Calculated properties

Crystal; System; Theory; Remark; Result
Si(110) covered with adsorbed Cl; band of the symmetric Si-Cl stretch of Cl bonded to Si (one mode per cell) at the reacting site after the step SiCl2(g) + Cl* → SiCl3* (at a surface Si atom), cell covering 1.3 square nanometres; DFT (PBEsol); "not checked against measurements; the product may have lower forms"; infrared intensity (per cell, field normal to the surface) 36 km/mol
amorphous SiO2 surface carrying 4.1 × 10¹⁴ OH/cm²; "band of the Si-O stretch of O bonded to Hf and Si (mixed with the antisymmetric Hf-O stretch of O bonded to Hf and Si; Si-O stretch of OH bonded to Si; the lower in wavenumber of 2 such; one mode per cell) at the reacting site after the step O-H* + O-HfCl3* → (O)2HfCl2* + HCl (earlier: HfCl4 binds at O-H and loses Cl as HCl), cell covering 1.5 square nanometres"; r²SCAN+rVV10; "not checked against measurements; one small patch, and a learned potential made the glass; the product may have lower forms"; infrared intensity (per cell, field normal to the surface) 2.0 km/mol
β-Si3N4(0001) with 6.0 NH2/nm² and 6.0 NH/nm²; band of the rock of CH3 bonded to O (2 modes per cell) at the reacting site after the step N-H* + Hf(MeCp)2Me(OMe) → N-Hf(MeCp)2(OMe)* + CH4, cell covering 1.5 square nanometres; rev-vdW-DF2; "not checked against measurements; the product may have lower forms"; infrared intensity (per cell, field normal to the surface) 0.0 km/mol
hydroxylated α-Al2O3(0001), with 15.3 bridging OH per nm²; "band of the rock of CH3 bonded to C (the higher in wavenumber of 2 such; 3 modes per cell) at the reacting site after the step O-H* + Hf(MeCp)2Me(OMe) → O-Hf(MeCp)2(OMe)* + CH4, 1.4 nm² cell"; rev-vdW-DF2; "not checked against measurements; the product may have lower forms"; infrared intensity (per cell, field normal to the surface) 12 km/mol
hydroxylated (-111) surface of monoclinic HfO2 with 2.3 terminal OH/nm² and 2.3 bridging OH/nm²; "band of the bend of OH bonded to two Hf (the 2nd highest in wavenumber of 4 such; one mode per cell) at the reacting site after the step O-H* + WF6 → O-WF5* + HF, cell covering 1.3 square nanometres"; DFT (PBEsol); "not checked against measurements; the product may have lower forms; rough, from few k-points"; infrared intensity (per cell, summed over both in-plane directions) 210 km/mol
H/4H-SiC(000-1) with bilayer steps; "band of the Si-H stretch of SiH3 bonded to Si (3 modes per cell) at the reacting site after the step SiH2(g) + H* → SiH3* (at a surface Si atom at a step's edge; with very narrow terraces), cell covering 2.6 square nanometres"; rev-vdW-DF2; "not checked against measurements; the product may have lower forms"; infrared intensity (per cell, field normal to the surface) 44 km/mol
Ge(100)-(2×1), with one OH and one H on each dimer, and every OH on the same side of the row; "band of the torsion of CH3 bonded to N (mixed with the skeletal bend at Hf bonded to three N and O; 2 modes per cell) at the reacting site after the step O-H* + Hf(NMe2)4 → O-Hf(NMe2)3* + HNMe2, 1.3 nm² cell"; DFT (PBEsol); "not checked against measurements; the product may have lower forms; rough, from few k-points"; infrared intensity (per cell, summed over both in-plane directions) 42 km/mol
diamond(111), with one H on each top C atom; "band of the Mo-Cl stretch of Cl bonded to Mo (mixed with the skeletal bend at Mo bonded to C, Cl and two O; one mode per cell) at the reacting site after the step C-H* + MoO2Cl2 → C-MoO2Cl* + HCl, 0.9 nm² cell"; rev-vdW-DF2; "not checked against measurements; the product may have lower forms"; infrared intensity (per cell, field normal to the surface) 10 km/mol
bare Cu(111); band of the N-H stretch of NH bonded to C and two Cu (one mode per cell) at the reacting site after the step aniline → NHPh* + H* (aniline dissociates at a bond to H), 0.9 nm² cell; rev-vdW-DF2; "not checked against measurements; the product may have lower forms"; infrared intensity (per cell, field normal to the surface) 0.8 km/mol
AlN(10-10) with 1 ML NH2 atop surface Al and 1 ML H atop surface N (one per site); "band of the C-H stretch of CH3 bonded to N (mixed with the antisymmetric C-H stretch of CH3 bonded to N; the 2nd highest in wavenumber of 3 such; one mode per cell) at the reacting site after the step N-H* + Hf(NMe2)4 → N-Hf(NMe2)3* + HNMe2, cell covering 0.9 square nanometres"; rev-vdW-DF2; "not checked against measurements; the product may have lower forms"; infrared intensity (per cell, field normal to the surface) 76 km/mol
bare GaAs(110); "band of the Hf-Cl stretch of Cl bonded to Hf (the lower in wavenumber of 2 such; 2 modes per cell) at the reacting site after the step HfCl4 → HfCl3* + Cl*, cell covering 1.4 square nanometres"; r²SCAN+rVV10; "not checked against measurements; the product may have lower forms"; infrared intensity (per cell, field normal to the surface) 0.5 km/mol
hydroxylated MgO(111), with 13.1 bridging OH per nm²; "band of the rock of CH3 bonded to Si (the 2nd highest in wavenumber of 3 such; 2 modes per cell) at the reacting site after the step O-H* + SiMe3(NMe2) → O-SiMe3* + HNMe2, cell covering 0.9 square nanometres"; rev-vdW-DF2; "not checked against measurements; the product may have lower forms"; infrared intensity (per cell, field normal to the surface) 0.0 km/mol
GaN(10-10) with 1 ML OH atop surface Ga and 1 ML H atop surface N (one per site); "band of the torsion of OH bonded to Ga (mixed with the skeletal bend at NH bonded to three Ga; 6 modes per cell), cell covering 1.0 square nanometres"; r²SCAN+rVV10; "not checked against measurements; less sure, as it couples to atoms that were held"; infrared intensity (per cell, field normal to the surface) 76 km/mol
fluorinated rutile TiO2(110), with 5.2 terminal F and 5.2 bridging F per nm²; "band of the skeletal bend at Ti bonded to two F and four O (mixed with the symmetric Ti-F stretch of F bonded to two Ti; motion of the slab's own bonds; 3 modes per cell), cell covering 1.1 square nanometres"; DFT (PBEsol); "not checked against measurements; one of several forms of this termination; less sure, as it couples to atoms that were held; rough, from few k-points"; infrared intensity (per cell, summed over both in-plane directions) 2.0 km/mol